Calculated properties

crystal & space group & functional & remark & ΔH$_f$ [eV atom⁻¹] \\
\hline
Li$_4$AlGa$_3$O$_8$ & P1 & r2SCAN+rVV10 & doubtful: it includes the strain energy of another functional's geometry & -2.46 \\
Y2ScInAl8N12 & Cm & DFT-r2SCAN & - & -1.58 \\